Simulation summary

According to r2SCAN+rVV10, MeSH adsorbed on bare Co(0001) (coverage 1.19 per nm², reacted: split into CH3S (on Co) and H (on Co), 1 S-H bond opened) (remark: this method missed its lab check; other products may be lower) has a reactive adsorption energy from the gas (negative if exothermic) of -2.36 eV.
According to r2SCAN+rVV10//rev-vdW-DF2, the decomposition of surface-bound CH<sub>3</sub>NCH<sub>2</sub> to surface-bound CH<sub>3</sub>NCH and hydrogen adatom on W(110) (remark: the same calculation in rev-vdW-DF2 missed its lab check) has an activation barrier from the adsorbed reactant of 0.28 eV and an energy of the transition state relative to the gas-phase reactant of -2.90 eV.
At the DFT-r2SCAN level, Fe on Si's site at the Lomer edge dislocation in Si (Fd-3m) (Burgers vector 1/2⟨110⟩, line along ⟨110⟩, glide plane (001), core structure: 5/7 ring, one defect per 15.4 Å of line) (remark: the crystal between the cell's cores is strongly sheared) shows a distance from Fe to its nearest atom (in the bulk, charge -1) of 2.37 Å, a Löwdin charge of Fe (in the bulk, charge -1) of 0.96 e and a Hirshfeld moment of Fe (in the bulk, charge -1) of 3.45 μB.
At the harmonic transition-state theory on RPBE//rev-vdW-DF2 level, the reaction NH3* + Cl* → NH2* + HCl* on Co/Si-terminated CoSi2(110) shows a log10 of the forward rate constant in s⁻¹ (200 °C, per site at unit coverages) of 0.3, a log10 of the forward rate constant in s⁻¹ (300 °C, per site at unit coverages) of 2.4, a log10 of the forward rate constant in s⁻¹ (400 °C, per site at unit coverages) of 3.9 and a log10 of the backward rate constant in s⁻¹ (300 °C, per site at unit coverages) of 8.4.
At the DFT (LDA) level, rutile TiO2 with 1 Ge for Ti in 8 formula units ((110) film clamped to the lattice of SnO2, space group P1, the ideal rutile cell's axes a ≤ b, single domain at 0 K and fixed strain) (remark: the same calculation in r2SCAN+rVV10 missed its lab check; for one orientation of the dopants; the cell is polar, so this may be a frozen ferroelectric's response; undoped rutile TiO2 comes out much too soft) shows a lowest principal static permittivity of 53.9, a middle principal static permittivity of 64.5 and a highest principal static permittivity of 263.
At the LAK on r2SCAN geometries level, an O atom (bonded to 1 In, 1 Ga and 1 Zn; 3.32 Å from the defect) at an O vacancy (charge 0; the missing O was bonded to 2 In and 1 Zn; nearest metals Zn at 1.7 Å, In at 1.8 Å, In at 2.3 Å, Ga at 3.2 Å and Ga at 3.2 Å) in amorphous InGaZnO<sub>4</sub> generated with a cooling rate of 270 K/ps (remark: such values missed their lab check; a learned potential made the glass) shows a quadrupole coupling C_Q of ¹⁷O of 4.33 MHz.
According to r2SCAN+rVV10, a full inhibitor layer of (tert-butyl)(dimethylamino)dimethylsilane (bound by SiMe2(tBu)(NMe2) + H* → SiC6H15* + C2H7N) on methylated amorphous SiO<sub>2</sub> with 2.8 Si-CH<sub>3</sub>/nm² and 1.4 OH/nm² (model of SiOCH) (grafting density 0.7 molecules/nm², 1.45 nm² simulation cell) (remark: one more molecule would fit; one patch of a glass that a learned potential made; the slab may have a lower form) has a fraction of the surface covered by the molecules' van der Waals spheres of 0.30, a diameter of the widest opening of 9.1 Å and a mean height of the molecules' top atoms above the surface of 4.2 Å.
At the DFT-HSE06 level, Pca2₁ ZrO<sub>2</sub> with Ce on 12.5% of the cation sites, clustered on neighbouring sites (Zr<sub>28</sub>Ce<sub>4</sub>O<sub>64</sub> supercell, cell shape and volume relaxed to zero stress) (remark: not checked against measurements) shows a lattice constant a of 5.303 Å, a lattice constant b of 5.107 Å and a lattice constant c of 5.137 Å.
At the r2SCAN+rVV10 level, a rearranged configuration of a-Si<sub>3</sub>N<sub>4</sub> with surface NH<sub>2</sub> and NH after HF adsorption at 6.9 molecules/nm² (1.16 nm² supercell) (remark: a rebuilt layer, which a real surface needn't reach; one patch of a glass that a learned potential made) shows a mean Bader charge before the modification (lifted surface Si bonded to 2 F of the added atoms) of 3.19 e, a mean Bader charge after the modification (lifted surface Si bonded to 2 F of the added atoms) of 3.31 e, a mean length of the intact back bonds to N before the modification (lifted surface Si bonded to 2 F of the added atoms) of 1.717 Å and a mean length of the intact back bonds to N after the modification (lifted surface Si bonded to 2 F of the added atoms) of 1.729 Å.
According to harmonic transition-state theory on optB88-vdW//rev-vdW-DF2, the reaction SiCl3OCH(CH2N(CH3)2)(CH3)* → SiCl2OCH(CH2N(CH3)2)(CH3)* + Cl* on Si-terminated NiSi2(111) (remark: the same calculation in rev-vdW-DF2 missed its lab check on barriers) has a log10 of the forward rate constant in s⁻¹ (200 °C) of 6.6, a log10 of the forward rate constant in s⁻¹ (300 °C) of 7.6, a log10 of the forward rate constant in s⁻¹ (400 °C) of 8.2, a log10 of the backward rate constant in s⁻¹ (300 °C, per site at unit coverages) of -0.6 and a log10 of the reaction probability per collision from the gas (300 °C) of -0.9.
According to PBEsol on r2SCAN geometries, substitutional Cr on the Al sublattice at an anti-phase boundary on (111) in scandium trialuminide (Pm-3m) (rigid-body shift (1/2)[1-10]) (remark: not checked against measurements; this method finds another magnetic state) has a segregation energy (on the site nearest the fault plane, negative if bound) of 0.038 eV and a segregation energy (on the lowest site near the fault, negative if bound) of -0.507 eV.
At the rev-vdW-DF2 level, CNH<sub>2</sub>(ads) → NH<sub>2</sub>(ads) + C(ads) on Ru(10-11) (remark: this method missed its lab check) shows an activation barrier from the adsorbed reactant of 1.14 eV.
At the DD-RSH-CAM level, a tantalum interstitial (Ta<sub>i</sub>) in α-quartz germanium dioxide (remark: a lower state may be missing; spin-orbit coupling matters here, and is left out; less sure for a partly filled d or f shell; the host's gap may be too wide; this method missed its lab check) shows a transition level above valence band (+3/+1) of 5.05 eV and a transition level below conduction band (+3/+1) of 3.62 eV.
At the DFT-HSE06 level, a Si atom (bonded to 2 O at 1.61 to 1.68 Å and 1 C at 1.88 Å; 1.5 Å from the defect's centre; 1.1 Å into the amorphous SiO2 from the interface at the C face (000-1) of 4H-SiC) at an O vacancy (charge 0; 1.7 Å into the amorphous SiO2 from the interface at the C face (000-1) of 4H-SiC) in a stack of SiO<sub>2</sub>/4H-SiC stack with (0001) and (000-1) interfaces (remark: one small model of the interface) shows an intrinsic-atomic-orbital (IAO) charge of Si (ground state) of 1.24 e.
According to DFT-PBEsol, (Ta, N) co-substituted perovskite CaTiO<sub>3</sub> (1 Ta on Ti sites and 1 N on O sites per 8 formula units) (lowest-energy configuration found, zero stress, space group P1, pseudocubic axes with a ≤ b ≤ c) (remark: not checked against measurements; functionals disagree on how polar it is; includes local shifts around the defects) has a mean polar displacement of Ti along a of 0.030 Å, a mean polar displacement of Ti along b of 0.018 Å and a mean polar displacement of Ti along c of 0.061 Å.
According to HISS, nitrogen incorporated in place of oxygen in an amorphous Ga-Zn-O network (Ga-to-Zn ratio of 1 to 5) (site: O, original coordination: 4 Zn (1.89, 1.94, 1.96, 2.19 Å)) (remark: a learned potential made the glass; not checked against measurements, and a related check on crystals missed; a single hole may be bound too weakly; one site in one model) has a transition level below conduction band (+1/0) of 1.30 eV, a transition level below conduction band (0/-1) of 1.31 eV, a transition level above valence band (+1/0) of 2.20 eV and a transition level above valence band (0/-1) of 2.19 eV.
According to a mean-field microkinetic model on r2SCAN+rVV10//rev-vdW-DF2 (worse than guessing on published processes), two-step thermal ALD of IrSi on the Si termination of IrSi(011) (axis convention b < a < c) with the (C5H5)Ir(CO)2 half-cycle followed by the Si<sub>2</sub>H<sub>6</sub> half-cycle (doses: 10 Pa for 2 s then 100 Pa for 10 s, with 5 s purges) (remark: this model missed its lab check; growth from the precursor alone may be false; the precursor already loosens a ligand as it lands; the model has no sink for the precursor's carbon, so any that stays limits growth; self-limited growth, off the film's composition, with solid SiC favoured) has a net Ir growth per cycle (400 °C) of 2.4 atoms/nm² and a net Si growth per cycle (400 °C) of 4.0 atoms/nm².
At the HSE06 ΔSCF on r2SCAN geometries level, lead on the hafnium site (Pb<sub>Hf</sub>) in baddeleyite-type hafnium oxide (charge 0, atom: Hf with 7 O at 2.04 to 2.25 Å, 3.5 Å from the defect) (remark: such values missed their lab check, which had only other elements; the frozen core may make Hf's shifts 10 to 20% too large) shows a core-level Hf 4f binding-energy shift (relative to the perfect crystal) of -0.08 eV.
At the optB88-vdW//rev-vdW-DF2 level, the reaction MoHCp(CO)* → MoH(CO)* + (Cp)* on Mo(110) (remark: the same calculation in rev-vdW-DF2 missed its lab check; the barrier may be too low, as DFT didn't follow the whole path; a much lower path may exist) shows an activation barrier from the adsorbed reactant of 1.68 eV.
According to scalar-relativistic r2SCAN, a single gas-phase pair of neutral Rb and W atoms (lowest-lying state found, classical elastic scattering, repulsive part of the interaction, Rb initially at rest, vs. W lab kinetic energy) (remark: not checked against measurements) has a nuclear stopping cross section (at 315 eV) of 697 eV Å², a nuclear stopping cross section (at 945 eV) of 1330 eV Å², a nuclear stopping cross section (at 3151 eV) of 2490 eV Å² and a nuclear stopping cross section (at 9453 eV) of 4140 eV Å².
At the ωB97M-V//ωB97X-D3(BJ) level, the gas-phase dissociative electron attachment e⁻ + ZnMe2(OMe2) → ZnMe(OMe2)⁻ (as loosely held pieces) + CH3 (remark: not checked against measurements) shows a thermochemical threshold energy at 0 K of 2.44 eV.
At the scalar-relativistic PBE0 level, an isolated pair of neutral H and Sc atoms (lowest electronic state found, relative to the separate atoms) (remark: not checked against measurements) shows an interaction energy (0.25 Å apart) of 362.7 eV, an interaction energy (0.3 Å apart) of 252.4 eV, an interaction energy (0.35 Å apart) of 179.2 eV, an interaction energy (0.4 Å apart) of 129.0 eV, an interaction energy (0.45 Å apart) of 94.17 eV and an interaction energy (0.5 Å apart) of 69.64 eV.
At the r2SCAN ΔSCF on r2SCAN+rVV10 geometries level, an O atom (bonded to S) of intact adsorbed SO2 on clean (110)-oriented RuAl surface (areal coverage of 1.00 per square nanometer) (remark: its lab check passed, but had no case like this) shows a core-level O 1s binding energy (from the Fermi level, calibrated to one measured line) of 529.88 eV.
At the r2SCAN+rVV10//rev-vdW-DF2 level, the Al(N(CH<sub>3</sub>)<sub>2</sub>)I2 surface species on γ-TiAl(110) cut so that Al forms the outermost layer (remark: the same calculation in rev-vdW-DF2 missed its lab check on binding energies; some starts fell apart, so it may be short-lived; the slab's lower magnetic state isn't used) shows a harmonic free energy of adsorption at 10 Pa (200 °C) of -1.27 eV, a harmonic free energy of adsorption at 10 Pa (300 °C) of -0.97 eV and a harmonic free energy of adsorption at 10 Pa (400 °C) of -0.67 eV.
At the LAK + Boltzmann transport with a constant mean free path level, Heusler SnNbNi<sub>2</sub> (geometry optimized at the r²SCAN level) (remark: not checked against measurements; the lattice has imaginary phonons at 295 K in one or more functionals) shows a transverse orbital magnetoresistance Δρ/ρ (averaged over three axes, with field times mean free path at 100 T nm) of 0.25 %, a transverse orbital magnetoresistance Δρ/ρ (averaged over three axes, with field times mean free path at 1000 T nm) of 9.2 %, a longitudinal orbital magnetoresistance Δρ/ρ (averaged over three axes, with field times mean free path at 100 T nm) of 0.26 % and a longitudinal orbital magnetoresistance Δρ/ρ (averaged over three axes, with field times mean free path at 1000 T nm) of 11 %.
At the r2SCAN-D4/SMD//B3LYP-D4 with 12 explicit outer waters level, the reaction [Ga(H<sub>2</sub>O)<sub>6</sub>]³⁺ + C<sub>4</sub>H<sub>5</sub>NO<sub>4</sub>²⁻ ⇌ [Ga(C<sub>4</sub>H<sub>5</sub>NO<sub>4</sub>)(H<sub>2</sub>O)<sub>3</sub>]⁺ + 3 H<sub>2</sub>O in aqueous solution (ligand, in any protonation state: L-aspartate) (remark: the same calculation in ωB97M-V/SMD missed its lab check; the method's mean absolute error on like measurements is 1.9 log units) shows a log10 of the binding constant at 25 °C of 15.0.
According to r2SCAN-D4//rev-vdW-DF2, the Zr(C<sub>12</sub>H<sub>22</sub>N<sub>2</sub>Si<sub>2</sub>)<sub>2</sub> crystal (2 formula units per primitive cell of the C2/c molecular crystal) (remark: the same calculation in rev-vdW-DF2 missed its lab check on differences between like compounds) has a static sublimation energy (no vibrations) of 153.8 kJ/mol, a sublimation enthalpy at 298 K (estimated as the static energy minus 2RT) of 148.9 kJ/mol and a D4 dispersion part of the static sublimation energy of 104.5 kJ/mol.
At the RPBE//rev-vdW-DF2 level, O<sub>2</sub>* dissociation to 2 O* on Si-terminated tetragonal MoSi<sub>2</sub>(112) in the presence of preadsorbed oxygen (7.3 atoms/nm²) (supercell area of 1.24 nm²) (remark: the surface itself rearranges; the layer rearranges into a lower form than its reference; the layer has a lower arrangement that the search missed; counts from the reactant's rearranged layer; the top may be too high, as its layer is in a higher form than the reactant's; may include a further rebuilding of the surface) shows a reverse activation barrier from the separately adsorbed products of 6.27 eV.
According to rev-vdW-DF2, Hf(HCl)NCl<sub>3</sub> on the Hf/N-terminated (100) surface of HfN (remark: the program warned about an electronic state) has a shortest bond from adsorbate Hf to surface N of 2.19 Å, a shortest bond from adsorbate Hf to surface Hf of 3.01 Å, a shortest bond from adsorbate Cl to surface Hf of 2.60 Å, a shortest bond from adsorbate N to surface Hf of 1.97 Å, a longest Hf-Cl bond length within the adsorbate of 2.81 Å and a Cl-H bond length within the adsorbate of 1.31 Å.
At the LAK on r2SCAN geometries level, a Ga atom (bonded to 5 O at 1.82 to 2.23 Å) in amorphous Ga2O3 (defect-free, quenched sample 1) (remark: such values missed their lab check; a learned potential made the glass; the sign means little, as η is near 1) shows a quadrupole coupling C_Q of ⁷¹Ga of -11.4 MHz.
According to ωB97M-V//ωB97X-D3(BJ), loss of Cl⁺ from gas-phase RhCl(PF₃)⁺ leaving neutral Rh(PF₃) (remark: not checked against measurements) has a dissociation energy at 0 K of 7.40 eV.
According to ωB97M-V/SMD//B3LYP-D4, the second intermediate in the aqueous cleavage of the Ti-N bond of Ti(OH)3-NHTi(OH)3 (a cluster model of the oxidised surface of a nitride of Ti) by NH2OH (by its O) (3 further explicit waters, etchant at 1 mol/L, a path on which the metal first binds the new group; at this point: with the bond whole and a new group other than water on the metal) has a Ti-N Wiberg bond order (bond to the leaving group) of 0.44, an intrinsic atomic orbital charge on the central Ti of 1.38 e and an intrinsic atomic orbital charge on the leaving N of -0.96 e.